isolated neutral O–Si atom pair, lowest potential curve found, separated-atom asymptote set to zero by scalar-relativistic r2SCAN (remark: not checked against measurements) => interaction energy at a separation of 0.1 Å 8485.2 eV, interaction energy at a separation of 0.125 Å 5959.7 eV, interaction energy at a separation of 0.15 Å 4408.5 eV, interaction energy at a separation of 0.2 Å 2663.9 eV, interaction energy at a separation of 0.25 Å 1720.4 eV, interaction energy at a separation of 0.3 Å 1147.6 eV
a-SiOₓ (x = 1.75, Si40O70 model), reaction Si-Si + HF → Si-F + H-Si of one molecule with one Si-Si bond, one typical bond, r = 2.32 Å, attacked Si with CN_O = 3 and CN_Si = 1, leaving Si with CN_O = 3 and CN_Si = 1, leaving-atom angles to the bond 104°/114°/115° by r2SCAN+rVV10 (remark: not checked against measurements; the glass is a bond-switching model) => pre-reaction complex (PRC) formation energy from the free gas molecule and the empty glass host -0.54 eV
methylated amorphous SiO2 (a model of SiOCH), with 2.8 Si-CH3 and 1.4 OH per nm², (2,4-dimethylpentadienyl)(ethylcyclopentadienyl)ruthenium adsorbed, 1.45 nm² cell by transition-state theory on HSE06-D3(BJ)//r2SCAN+rVV10 (remark: not checked against measurements; one patch of a glass that a learned potential made; the slab may have a lower form) => Arrhenius E_des for intact molecular desorption at 250 °C 0.91 eV, log10[k_des,mol (s⁻¹)] at 150 °C 7.3, log10[k_des,mol (s⁻¹)] at 250 °C 9.4, log10[k_des,mol (s⁻¹)] at 350 °C 10.8, log10[k_des,mol (s⁻¹)] at 450 °C 11.8
bare (110)-oriented molybdenum surface, O atom (bonded to H and C, and to Mo of the surface) of intact adsorbed acetic acid, surface concentration Γ = 0.89 nm⁻² by RPBE ΔSCF on r2SCAN+rVV10 geometries => O 1s binding energy (referenced to the Fermi level, calibrated to one measured line) 533.50 eV
gas-phase dissociative electron attachment e⁻ + InMe2(acac) → InMe2⁻ + acac, acac: acetylacetonato by r2SCAN-D4//ωB97X-D3(BJ) (remark: not checked against measurements) => thermochemical threshold at 0 K 2.84 eV
CH3C(O)CHC(CH2)O(a) → CH2C(O)CHC(CH2)O(a) + H(a) on the Rh(211) facet by RPBE//rev-vdW-DF2 => activation energy from the adsorbed reactant 0.84 eV
amorphous form of InGaZnO4, O atom (bonded to 1 In, 2 Ga and 1 Zn; to 1 In and 2 Ga without the defect; 2.91 Å from the defect) at interstitial H (charge -1; as H on metal; nearest metals Zn at 1.7 Å, In at 1.9 Å, Zn at 2.7 Å, In at 2.9 Å and Ga at 3.3 Å) by DFT-r2SCAN (remark: such values missed their lab check; a learned potential made the glass; usually not the lowest form at this charge; includes a lasting rearrangement of the glass) => oxygen-17 quadrupolar coupling C_Q 4.04 MHz, quadrupolar asymmetry parameter ηQ 0.48
an isolated pair of neutral He and Hf atoms, lowest electronic state found by scalar-relativistic r2SCAN => ΔE from the lowest to the next-lowest electronic configuration found at R = 1.3 Å 0.64 eV, ΔE from the lowest to the next-lowest electronic configuration found at R = 1.4 Å 0.54 eV, ΔE from the lowest to the next-lowest electronic configuration found at R = 1.5 Å 0.44 eV, ΔE from the lowest to the next-lowest electronic configuration found at R = 1.6 Å 0.36 eV, ΔE from the lowest to the next-lowest electronic configuration found at R = 1.8 Å 0.26 eV, ΔE from the lowest to the next-lowest electronic configuration found at R = 2 Å 0.19 eV
interstitial H in amorphous In-Ga-Zn-O with an In:Ga:Zn atomic ratio of 1:3:6, 154-atom supercell, sample 7, EF at the CBM, referenced to ½H2 by HSE06 (relaxed in HSE06) (remark: a learned potential made the glass; not checked against measurements; includes a lasting rearrangement of the glass) => energy of formation at the most favourable site as a hydroxyl group with two neighbouring trapped electrons (charge -1) -0.10 eV
AlAs, substitutional Bi impurity at the Al site by r2SCAN with HSE06 band edges => zero-phonon line for hole capture in charge state 0 1.07 eV, Franck–Condon relaxation energy on hole trapping by the 0 charge state 0.19 eV, average vibrational quantum for hole capture by a center of charge 0 32 meV, classical barrier ΔEb for non-radiative hole capture in the 0 charge state 1.02 eV, photoluminescence linewidth at 300 K for recombination of a valence-band hole with the defect in charge state 0 0.25 eV
dissociative electron ionisation of an isolated MoH5 molecule giving neutral MoH4, H⁺ and 2 outgoing electrons by CCSD(T)//ωB97X-D3(BJ) (remark: not checked against measurements) => thermochemical threshold at 0 K 15.76 eV
clean (100)-oriented TiN surface, inhibitor layer of pyrrole (bound by pyrrole → C4H4N* + ½ H2), slab cell with a surface area of 1.78 nm² by optB88-vdW//r2SCAN+rVV10 (remark: r2SCAN+rVV10 missed its lab check on layers' densities and losses) => differential adsorption reaction energy per molecule, 3.9 → 4.5 molecules/nm² (negative = exothermic) -0.18 eV
loss of H⁻ from Ge(O)H on gas-phase electron attachment to leave neutral GeO by CCSD(T)//ωB97X-D3(BJ) (remark: not checked against measurements) => thermochemical threshold at 0 K -0.15 eV
dissociation of ReO3(OH)⁻ into ReO2(OH) and O⁻ in the gas phase by ωB97M-V//ωB97X-D3(BJ) (remark: not checked against measurements) => ΔE of dissociation at 0 K 5.87 eV
AbC AcB structure of the antiparallel (AP) bilayer with PtSe2 above HfSe2, stacking sequence read from the bottom up, capital letters denote anions, lattice-matched by strain by optB86b-vdW (remark: not checked against measurements) => valence band maximum with respect to the top-surface vacuum level -5.638 eV, conduction band edge with respect to the vacuum level above the slab -5.193 eV
ZnO (zinc(II) oxide), substitutional vanadium on the Zn site by DFT-r2SCAN => vanadium Bader net charge at a total defect charge of +3 2.26 e, vanadium Bader net charge at a total defect charge of +2 2.10 e, vanadium Bader net charge at a total defect charge of +1 1.86 e
amorphous indium gallium oxide with an atomic In:Ga ratio of 1:5, O atom (bonded to 3 Ga; 3.97 Å from the defect) at interstitial H (charge +1; as a hydroxyl; nearest metals Ga at 2.5 Å, Ga at 2.5 Å, Ga at 2.7 Å, Ga at 2.8 Å and Ga at 3.1 Å) by DFT-r2SCAN (remark: such values missed their lab check; a learned potential made the glass) => oxygen-17 quadrupolar coupling C_Q 5.38 MHz, quadrupolar asymmetry parameter ηQ 0.11
VSi2 (vanadium disilicide) in P6222, (11-21) face, outer planes as cut: VSi2/Si/VSi/VSi2 at depths of 0.0/1.4/1.5/1.8 Å by RPBE//rev-vdW-DF2 (remark: not checked against measurements) => surface formation energy 2.3 J/m^2
oxygen vacancy in amorphous indium–gallium–zinc oxide (In:Ga:Zn atomic ratio 10:1:1), sample #1, 177 atoms by r2SCAN + transition-state theory (remark: a learned potential made the glass; not checked against measurements) => Arrhenius activation energy of the defect diffusivity (q = +2, 100–400 °C) 1.12 eV, log10 of the frequency factor D0 for diffusion in cm²/s, charge +2, 100–400 °C -1.9
gas-phase reaction SiCl3(CH2CH2CH3) + Si(OH)(NH2)3 → Si(NH2)3(OSiCl2(CH2CH2CH3)) + HCl, second reactant: a molecular model of a silanol on nitride; surface modeled: silicon nitride by transition-state theory with Eckart tunneling on ωB97M-V//ωB97X-D3(BJ) (remark: not checked against measurements; part of the path wasn't followed, so the barrier may be higher) => log10(k∞/cm³ molecule⁻¹ s⁻¹) at 100 °C -21.6, log10(k∞/cm³ molecule⁻¹ s⁻¹) at 200 °C -20.5, log10(k∞/cm³ molecule⁻¹ s⁻¹) at 300 °C -19.8, log10(k∞/cm³ molecule⁻¹ s⁻¹) at 400 °C -19.2
Cl atom elimination from CoCl(NH2) upon gas-phase electron capture to leave the Co(NH2)⁻ anion by r2SCAN-D4//ωB97X-D3(BJ) (remark: not checked against measurements; an electronic state is unsure) => thermochemical threshold at 0 K 3.61 eV
Si (silicon), Li interstitial (Li_i), at the global minimum of its migration energy profile by DFT-r2SCAN (remark: this method missed its lab check) => triply degenerate eigenvalue of the elastic dipole tensor (q = +1, EF = Ev, > 0 for dilatation of the crystal) 3.9 eV
Cu (110), bare, reaction BuSH → SH* + C4H9* (BuSH = butanethiol), slab cell with a surface area of 1.08 nm² by optB88-vdW//r2SCAN+rVV10 (remark: not checked against measurements) => adsorbed-product state energy with respect to the isolated reactants -1.65 eV
monoclinic hafnia, substitutional Ru on the Hf site (Ru_Hf), spin state with total moment 2 μB for defect charge 0 and 1 μB for defect charge -1 by DD-r2SCAN (remark: such barriers missed their lab check, and real ones can be far lower) => Marcus-theory energy barrier to electron capture, initial charge 0 1.81 eV